DFT results

At the HSE level, BaThI6 (P-31c) shows a calculated E_g of 4.12 eV.

At the HSE level, Ba2Pb (Fm-3m) shows a calculated E_g of 0.40 eV.